First-principles data

GFN1-xTB (tight binding) gives hexagonal CSi5 (space group P-6m2, hexagonal) (biaxially strained by +1% in the (0001) plane) a volume of 18.5 Å³/atom.
DFT (PBEsol) predicts that Li2BiPO6 (space group R3) has a density of 5.669 g/cm³, a mean distance to the nearest neighbour of 1.832 Å, a lattice constant a of 5.067 Å, a lattice constant c of 13.82 Å and a mean distance from the P site to its 6 nearest neighbours of 1.738 Å.
GFN1-xTB (tight binding) gives monoclinic AlGa5As6 (space group Cm, monoclinic) (biaxially strained by -0.75% in the (001) plane) an energy relative to the unstrained cell of 0.768 meV/atom and a mean in-plane stress, positive in tension of -0.800 GPa.
PBE+D3(BJ) predicts that monoclinic GeSSe (space group C2/m, monoclinic) has a bulk modulus of 39 GPa.
DFT (PBE) gives ZrSi (space group Fm-3m) an elastic constant C44 of 22.28 GPa.
hybrid DFT (HSE06) predicts that monoclinic Cr2F5 (space group C2/c, monoclinic) has a computed band gap of 2.45 eV.
DFT (LDA) predicts that monoclinic CsHSO4 (under uniaxial strain of -0.8% in the [100] direction) has a mean electron effective mass of 0.51 m_e.
DFT (r2SCAN) gives tetragonal LiNa4H5 (space group I4/mmm, tetragonal) a lowest optical phonon at the zone centre (negative if imaginary) of -224.3 cm⁻¹.